First-principles data

According to r2SCAN on HSE06 geometries, the complex formed by an O atom occupying a N lattice site and an O atom occupying a N lattice site in aluminum nitride (AlN) (charge -1, spin 1/2, about C1 symmetry, nucleus: Al with 1 O at 1.91 Å and 3 N at 1.93 to 1.98 Å, with the most spin) (remark: this charge is never the stable one) has a ²⁷Al nuclear quadrupole coupling constant (NQCC) of -2.69 MHz and a ∫(ρ↑ − ρ↓) dV over the atom's Voronoi cell of 0.191 electrons. At the HSE06 level, interstitial O atom in the vicinity of the a-HfO2/a-In3GaZn2O8 interface (charge-dependent bonding (0: 2 Hf + 1 O, -2: 3 Hf), 5.1 Å within a-HfO2 from interface 1) (remark: one site in one model; this method missed its lab check) shows a thermodynamic transition level ε(0/-2) relative to the valence band maximum of amorphous In3GaZn2O8 of 1.15 eV, a thermodynamic transition level (0/-2), energy below the conduction band minimum of amorphous In3GaZn2O8 of 1.12 eV, a thermodynamic transition level ε(0/-2) relative to the valence band maximum of amorphous HfO2 of 1.61 eV and a thermodynamic transition level (0/-2), energy below the conduction band minimum of amorphous HfO2 of 3.94 eV. According to PBE0-D3(BJ)/SMD//B3LYP-D4 with 12 explicit outer waters, the redox couple [WOF(OH)2(H2O)2] + H⁺ + e⁻ ⇌ [WF(OH)3(H2O)2] (aq) (remark: the method's mean absolute error on like measurements is 0.19 V) has a standard reduction potential E° versus the standard hydrogen electrode of -0.96 V. According to r2SCAN, an O atom (bonded to 2 In, 1 Ga and 1 Zn; 2.57 Å from the defect) at an O vacancy with one H 3.8 Å away (charge -1; as H on metal; the missing O was bonded to 1 Ga and 2 Zn; the metals nearest to the vacant site are In at 1.6 Å, In at 1.8 Å, Zn at 1.9 Å, Zn at 3.5 Å and In at 3.6 Å) in a-In–Ga–Zn–O with cation ratio In:Ga:Zn = 5:1:3 (remark: not checked against measurements; a learned potential made the glass; it may ionize in a larger cell; metals trap two of the electrons, and in HSE06 such forms are almost never as stable as charge +1; without the cell's charged background, about 0.2 eV higher per unit of positive charge; with the core hole its sign may differ) has an O 1s binding energy shift in the initial-state approximation, relative to the O mean in the pristine film of 0.44 eV and an initial-state ΔBE(O 1s) vs. the same atom without the defect of 0.07 eV. At the r2SCAN+rVV10 level, a gain peak (mostly the symmetric C-H stretch of CH3 bonded to Si) in the infrared difference spectrum (after less before, reacting groups only, field normal to the surface, 20 cm-1 line width) of the step SiH3CH3(g) → SiH3* + CH3* (at two bonded surface atoms (bare Si and bare Si)) on Si(110) slab with H atoms on the remaining surface sites (computational cell 1.3 nm² in area) (remark: not checked against measurements; the product may have lower forms) shows a per-cell gain in infrared absorption intensity, given as that of one equally tall line of 2.2 km/mol. At the optB88-vdW//rev-vdW-DF2 level, loss of one I atom from adsorbed AlClI to the surface, forming AlCl* and I*, on Al-terminated Ni2Al3(10-11) (remark: this method puts whole depositions too far uphill) shows a reaction energy relative to isolated adsorbed species, without coadsorbate interactions of -0.51 eV. According to optB88-vdW//rev-vdW-DF2, bond scission in Co(CH2CHCH2)(CO)3* to give Co(CH2CHCH2)(CO)2* and CO* on Si-terminated CoSi2(111) with a pre-existing Cl adlayer of 8.1 atoms per nm² (slab area 1.49 × 10⁻¹⁴ cm² per cell) (remark: the same calculation in rev-vdW-DF2 missed its lab check on clean surfaces' barriers; the surface itself rearranges; the layer rearranges into a higher form than its reference, and a lower one may exist; the barrier may be far too high, as the top wasn't joined to the reactant; no saddle, as the path falls straight to the products) has an activation energy along the proposed path, from the adsorbed reactant of 0.39 eV. According to PBEsol on HSE06 geometries, an N vacancy (charge -1; 3.4 Å into the amorphous Si3N4 from the interface at the Ga face (0001) of GaN; nearest its centre are Si at 1.3 Å, Si at 1.7 Å and Si at 1.8 Å) in a stack of slab of GaN with Si3N4-covered polar faces (remark: atoms' shifts narrowly missed their lab check; one small model of the interface) has an initial-state contribution to the defect-induced Si 2p binding-energy shift of an atom 1.3 Å from the defect's center of -0.20 eV, an initial-state contribution to the defect-induced Si 2p binding-energy shift of an atom 1.7 Å from the defect's center of -1.17 eV, an initial-state contribution to the defect-induced Si 2p binding-energy shift of an atom 1.8 Å from the defect's center of -1.03 eV, an initial-state contribution to the defect-induced N 1s binding-energy shift of an atom 2.5 Å from the defect's center of -0.11 eV, an initial-state contribution to the defect-induced N 1s binding-energy shift of an atom 2.7 Å from the defect's center of -0.61 eV and an initial-state ΔBE(N 1s) due to the defect (avg. of 3 atoms, lower ΔBE of 2 site types 2.8 Å from defect center) of -0.41 eV. At the PBEsol ΔSCF on HSE06 geometries level, an Al atom (bonded to 4 O at 1.72 to 1.85 Å; 2.2 Å from the defect's centre; 2.2 Å into the amorphous Al2O3 from the interface) at an O vacancy (charge +2; 2.1 Å into the amorphous Al2O3 from the interface) in a stack of amorphous Al2O3 on amorphous In3GaZn2O8 (remark: atoms' shifts narrowly missed their lab check; one small model of the interface; includes a wider rearrangement of the stack; atoms move off their sites; the frozen core made Al's shifts 12% off in test molecules) shows an Al 2p core-level shift relative to the same atom in the defect-free structure of 1.37 eV, an initial-state Al 2p binding energy shift relative to the same atom in the defect-free structure of 1.42 eV and a final-state contribution to the Al 2p core-level shift relative to the same atom without the defect of -0.05 eV. According to transition-state theory on r2SCAN+rVV10, the reaction Ga(CH3)3(g) → Ga(CH3)2* + CH3* (dissociative adsorption; Ga(CH3)2 goes to the As atom and CH3 to the In atom) at a threefold atom at the trench's edge and the dimer atom that it bears (bare In and bare As) on bare InAs(001)-β2(2×4) (slab model with a 2.96 nm² lateral cell) (remark: this method missed its lab check on barriers) has a log10(rate/s⁻¹) per free site from the gas at 1 Torr, 550 °C of 4.1 and a log10(rate/s⁻¹) per free site from the gas at 1 Torr, 700 °C of 3.5. At the r2SCAN level, an O atom (bonded to 2 In and 1 Zn; 2.66 Å from the defect) at an O vacancy holding two H (charge 0; as two H on metals; the missing O was bonded to 3 In; nearest metals In at 2.0 Å, In at 2.3 Å, In at 2.5 Å, Zn at 2.9 Å and In at 3.4 Å) in a-InZnO (In:Zn = 5:1) (remark: such values missed their lab check; a learned potential made the glass) shows a ¹⁷O C_Q of 4.86 MHz and a η (EFG) of 0.45. According to optB86b-vdW, ML PtSe2 atop polar ML CuGaP2Se6 (commensurate √3×√3 on 1×1 cells, rotated by 30°, strain applied to the polar layer, as its dipole turns from pointing away from PtSe2 to pointing at it) (remark: not checked against measurements) has a change in the vacuum electrostatic potential offset V_top − V_bottom of 0.737 V, a shift of the PtSe2 conduction band minimum relative to that of the polar layer of -0.655 eV and an atom-averaged electrostatic potential shift, PtSe2 minus polar layer of 0.459 V. At the RPBE//r2SCAN+rVV10 level, the ligand transfer F* + SiH4 → H* + SiH3F, which hands H to a top Ga atom (originally bonded to 3 F and 2 O) on (010) surface of fluorinated β-Ga2O3, 11.6 F atoms/nm² (periodic surface cell, 1.37 nm² in area) (remark: r2SCAN+rVV10 missed its lab check on barriers; the surface is metastable, as it has a lower form) shows an activation barrier relative to the adsorbed state of 0.53 eV, a transition state energy with respect to the separated reactants of 0.51 eV, an E_a,rev (from the adsorbed products) of 1.00 eV and an overall activation energy with desorption included, taken as the largest climb from any state to a later one of 0.53 eV. At the LAK with a full core hole on r2SCAN geometries level, an O atom (of a hydroxyl; neighbours Ga at 1.95 Å (which has 4 O), Ga at 2.24 Å (5 O), In at 2.24 Å (6 O); H at 0.995 Å; 0.99 Å from the defect) at interstitial H (charge +1; as a hydroxyl; nearest metals Ga at 2.4 Å, Ga at 2.5 Å, Ga at 2.6 Å, In at 2.8 Å and Ga at 2.8 Å) in a-InGaO (In:Ga = 1:5) (broadened by 1 eV, energy scale aligned to the experimental peak of ZnO) (remark: not checked against measurements; a learned potential made the glass) shows an absolute height of the 1st of 2 peaks in the oxygen K-edge absorption spectrum of 0.95 Mb and a peak absorption cross section at the oxygen K edge (2nd peak out of 2) of 1.14 Mb. At the finite-field PBEsol level, those unreacted O-H bonds that were held in place (3 per cell) around the step O-H* + O-SiH3* → (O)2SiH2* + H2 (earlier: SiH3(NiPr2) binds at O-H and loses NiPr2 as HNiPr2) on SiO2 (amorphous, surface OH: 4.1 nm⁻²) (computational cell 1.5 nm² in area) (remark: not checked against measurements; one small patch, and a learned potential made the glass; each bond is taken as a local mode) shows a total infrared stretching intensity before the reaction step, polarised perpendicular to the surface of 64 km/mol. According to HSE06, an Al vacancy near the interface of pseudomorphic Al0.5Ga0.5N on GaN(0001) (6.0 Å into the Al0.5Ga0.5N from interface 2, the N face, (000-1), of GaN against Al0.5Ga0.5N, at a site bonded to 4 N) (remark: one site in one model; the defect moves or rebonds away from this site) has a total spin magnetisation in charge state +4 of 1 Bohr magnetons, a shortest N···N separation across the vacancy, charge state +4 of 1.26 angstrom and a highest Hirshfeld atomic spin density, on N, q = +4 of 0.75 Bohr magnetons. At the optB88-vdW//rev-vdW-DF2 level, atomic I adsorbed on Si-terminated NbSi2(10-12) precovered with 16.9 Nb per nm² (1.53 nm² cell) (remark: the same calculation in rev-vdW-DF2 missed its lab check on clean surfaces; the surface itself rearranges; the layer rearranges into a lower form than its reference; the layer is metastable) shows an adsorption energy (negative values indicate binding) of -4.22 eV and a change in adsorbate binding energy from the clean surface (positive = weakened, negative = strengthened) of -1.45 eV. At the RPBE//r2SCAN+rVV10 level, the ligand transfer F* + SOCl2 → Cl* + SOFCl, which hands Cl to a top Hf atom (originally bonded to 6 F) on HfF4 in amorphous form (periodic surface cell, 1.39 nm² in area) (remark: not checked against measurements; one site of one small amorphous model) shows an E_ads before reaction (negative = bound) of -0.08 eV, an energy of the separated products relative to the separated reactants of 0.35 eV, an energy of the adsorbed products relative to the separated reactants, before desorption of 0.87 eV and an energy of the desorbed gaseous product relative to its adsorbed state of -0.52 eV. At the r2SCAN on HSE06 geometries level, the complex formed by an interstitial H atom and an interstitial H atom in zircon-type ZrSiO4 (charge -1, spin 1/2, about C1 symmetry, nucleus: Si with 4 O at 1.61 to 1.64 Å, 3.69 Å from the atom with the most spin) (remark: this charge is never the stable one; the isotropic part lacks core polarization) shows a ²⁹Si a_iso of -2.25 MHz and a ²⁹Si anisotropic hyperfine parameter b (with A∥ = a + 2b) of -0.59 MHz. According to r2SCAN+rVV10, a lone Ni atom adsorbed on Mo(110) with both in-plane lattice constants expanded by 3% (remark: not checked against measurements) has a surface migration energy by the hopping mechanism, easiest direction of 0.411 eV. At the r2SCAN ΔSCF level, a Sc atom occupying a Ti lattice site in tetragonal strontium titanate [I4/mcm, no. 140] (charge -1, atom: O with 1 Ti at 1.88 Å, 1 Sc at 2.04 Å and 4 Sr at 2.66 to 2.88 Å, 2.0 Å from the defect) (remark: such values missed their lab check) shows a ΔE_B(O 1s) relative to the same site in the perfect lattice of -0.09 eV, a ΔE_B(O 1s) relative to the perfect-crystal O site average of -0.08 eV, an O 1s initial-state CLS vs. the equivalent site in defect-free bulk of -0.22 eV and a ΔE_B(O 1s) due to final-state effects (vs. the same site in the pristine host) of 0.13 eV. At the r2SCAN-D4//ωB97X-D3(BJ) level, the gas-phase dissociative electron attachment e⁻ + V(tBu)Cl3 → V(tBu)Cl2 + Cl⁻ (remark: not checked against measurements) shows a thermochemical threshold at 0 K of 0.20 eV. At the HSE06 on r2SCAN geometries level, an O atom (bonded to 3 In and 1 Zn; 3.61 Å from the defect) at an O vacancy holding two H (charge 0; as two H on metals; the missing O was bonded to 1 In and 3 Zn; nearest metals In at 2.0 Å, Zn at 2.1 Å, Zn at 2.1 Å, Zn at 2.3 Å and In at 3.3 Å) in a-InZnO (In:Zn = 1:3) (remark: such values missed their lab check; a learned potential made the glass) shows a ¹⁷O C_Q of -2.14 MHz. At the RPBE//rev-vdW-DF2 level, adsorbed Si3H8 splitting into adsorbed SiH3SiH2 and adsorbed SiH3 on the Si-terminated (110) facet of Mo3Si, precovered with 3.7 PF3 nm⁻² (slab area 1.35 × 10⁻¹⁴ cm² per cell) (remark: not checked against measurements; the layer rearranges into a higher form than its reference, and a lower one may exist) shows a reaction energy relative to isolated adsorbed species, without coadsorbate interactions of -0.64 eV. At the LAK on r2SCAN geometries level, an In atom (bonded to 6 O; 2.81 Å from the defect) at interstitial H (charge +1; as a hydroxyl; nearest metals In at 2.8 Å, In at 2.9 Å, In at 2.9 Å, In at 3.0 Å and In at 3.0 Å) in amorphous In-Ga-Zn oxide (In:Ga:Zn = 10:1:1) (remark: such values missed their lab check, which had only other elements; a learned potential made the glass; includes a lasting rearrangement of the glass) shows a C_Q(¹¹⁵In) of -307 MHz. At the r2SCAN on HSE06 geometries level, the complex formed by a Zr atom occupying an Al lattice site and a C atom occupying an O lattice site in alpha-alumina (charge 0, spin 1/2, about C1 symmetry, nucleus: O with 3 Al at 1.84 to 1.98 Å and 1 Zr at 2.08 Å, 4.05 Å from the atom with the most spin) shows a ¹⁷O NQCC of 2.27 MHz and a ∫(ρ↑ − ρ↓) dV over the atom's Voronoi cell of 0.030 electrons. At the r2SCAN with semicore states level, an O atom (bonded to 3 In and 1 Ga at 1.87 to 2.47 Å) in a-InGaO (In:Ga = 1:2) (defect-free, melt-quenched sample 5) (remark: such values missed their lab check; a learned potential made the glass) shows a ¹⁷O C_Q of 2.39 MHz. According to r2SCAN, Cu replacing Ta at the (11-22) twin boundary in TaN with the WC structure (0.84 nm² per solute atom) (remark: not checked against measurements; may not be fully relaxed; the host has moments that may be an artifact) has a Rice-Wang change in cleavage work per impurity atom (negative when embrittling), impurity at its minimum-energy site on either cleaved surface of -0.94 eV, a change in work of separation per area, solute in the most favourable surface site on either side of the fracture of -0.18 J m⁻² and a solute segregation energy to the free surface of TaN, substitutional bulk reference, most favourable site on either fracture surface (negative favours segregation) of -3.15 eV. At the r2SCAN ΔSCF on r2SCAN+rVV10 geometries level, a C atom (in C3H9Si; bonded to 3 H and Si; C-Si 1.87 Å; one of 2 alike) of reacted SiMe3Cl (split into C3H9Si (on O) and Cl (on Y)) on hydroxylated cubic bixbyite Y2O3(111) (3.1 bridging OH/nm²) (at a coverage of 0.52/nm²) (remark: not checked against measurements; other products may be lower) shows a C 1s core-level shift with respect to C bound to 3 H and Si in gaseous trimethylchlorosilane of -1.94 eV, a ΔE_IS(C 1s) relative to C bonded to 3 H and Si in gaseous SiMe3Cl of -1.00 eV and a final-state effect in the C 1s core-level binding energy shift with respect to C coordinated to 3 H and Si in gas-phase TMCS of -0.94 eV. According to r2SCAN, a Si atom occupying a Zr lattice site in monoclinic zirconia [P2_1/c, no. 14] (charge -1, C1 symmetry, local vibrational mode: the highest of 2, mainly a stretch of O-Si) (remark: its lab check passed, but had no case like this) has a ²⁸Si→³⁰Si isotope shift of the harmonic frequency for the defect's Si atom of -4.7 cm-1 and a harmonic isotopic shift on replacing ¹⁶O with ¹⁸O at a site 1.66 Å from the defect's Si of -32.6 cm-1. At the HSE06 level, an O vacancy near the interface of HfO2/SiO2 on Si(001) (model 2) (2.8 Å inside a-SiO2, from interface 3, the second interface of SiO2 with HfO2, at a 2-fold Si-coordinated site) (remark: one site in one model; shallow levels aren't counted) shows a q for all E_F within the Si band gap of 0.00 e. According to r2SCAN, a free-standing 1.17 nm thick (10-10) film of Ru [P63/mmc] (10 atomic layers, both faces Ru-terminated and cut 0.78 Å above the next layer, with 8.7 F atoms/nm² adsorbed in an ordered layer on the top face, 300 K, current along [1-210], by projection on atomic spheres) (remark: magnetic here, unlike the bulk, perhaps spuriously; functionals differ widely on its moments) has a ballistic conductance projected onto the F adsorbate, normalized to the total of 1.3 %, a relative contribution of atomic layer 1 from the top to the ballistic conductance of 12.9 %, a relative contribution of atomic layer 2 from the top to the ballistic conductance of 12.8 %, a relative contribution of atomic layer 3 from the top to the ballistic conductance of 8.0 %, a relative contribution of atomic layer 4 from the top to the ballistic conductance of 7.7 % and a relative contribution of atomic layer 5 from the top to the ballistic conductance of 9.2 %.